Within hybrid DFT (HSE06), FGdMoO4 in P21/c is found to have a calculated E_gap of 5.32 eV.